Simulation summary

clean monoclinic HfO2(-111) surface, N atom (in C4H13N2Si; bonded to 2 C and Si, and to Hf of the surface; one of 2 alike) of the adsorbed product of the step SiH(NMe2)3 → SiH(NMe2)2* + NMe2*, surface coverage 0.76 nm⁻² by r²SCAN+rVV10 (remark: the product may have lower forms) → bond length N-C 1.49 Å, bond length N-Si 1.80 Å, bond length N-Hf (to the surface) 2.49 Å, height above the adsorbate-free surface's top heavy atom 1.3 Å
bare monoclinic ZrO2(-111), N atom (in C12H29N3Ta; bonded to C and Ta, and to Zr of the surface) of reacted Ta(NtBu)(NEt2)3 (split into C12H29N3Ta (on O and Zr) and C4H10N (on Zr)), coverage 0.56 per nm² by r²SCAN+rVV10 (remark: other products may be lower) → bond length N-C 1.46 Å, bond length N-Ta 1.85 Å, bond length N-Zr (to the surface) 2.54 Å, height above the adsorbate-free surface's top heavy atom 1.7 Å
amorphous Ta2O5 with 4.7 OH per nm², N atom (in C6H17HfN2O; bonded to 2 C and Hf; one of 2 alike) of the adsorbed product of the step O-Hf(NEtMe)3* + H2O → O-Hf(NEtMe)2(OH)* + HNEtMe (earlier: Hf(NEtMe)4 binds at O-H and loses NEtMe as HNEtMe), coverage 0.79 per nm² by r²SCAN+rVV10 (remark: one small patch, and a learned potential made the glass; the surface is metastable, as it has a lower form; the product may have lower forms) → bond length N-C 1.45 Å, bond length N-Hf 2.03 Å, height above the adsorbate-free surface's top heavy atom 1.0 Å
bare Ir(111), N atom (in C8H24N4Ta; bonded to 2 C and Ta, and to Ir of the surface; one of 2 alike) of the adsorbed product of the step Ta(NMe2)5 → Ta(NMe2)4* + NMe2*, coverage 0.98 per nm² by r²SCAN+rVV10 (remark: the product may have lower forms) → bond length N-C 1.47 Å, bond length N-Ta 2.31 Å, bond length N-Ir (to the surface) 2.13 Å, height above the adsorbate-free surface's top heavy atom 2.3 Å
adsorbate-free Pd(111), N atom (bonded to 2 C and Si, and to Pd of the surface) of intact adsorbed SiMe3(NMe2), surface coverage 0.95 nm⁻² by r²SCAN+rVV10 → bond length N-C 1.48 Å, bond length N-Si 1.82 Å, bond length N-Pd (to the surface) 2.28 Å, height above the adsorbate-free surface's top heavy atom 2.5 Å
adsorbate-free Cu(100), N atom (bonded to 2 C and Si, and to Cu of the surface) of intact adsorbed SiMe3(NMe2), surface coverage 0.99 nm⁻² by r²SCAN+rVV10 → bond length N-C 1.48 Å, bond length N-Si 1.80 Å, bond length N-Cu (to the surface) 2.27 Å, height above the adsorbate-free surface's top heavy atom 2.5 Å
clean Ge(100)-p(2×2) surface with asymmetric dimers, N atom (in C2H6N; bonded to 2 C, and to Ge of the surface) of reacted Sn(NMe2)4 (split into C6H18N3Sn (on Ge) and C2H6N (on Ge)), surface coverage 0.78 nm⁻² by r²SCAN+rVV10 (remark: other products may be lower) → bond length N-C 1.45 Å, bond length N-Ge (to the surface) 1.87 Å, height above the adsorbate-free surface's top heavy atom 1.4 Å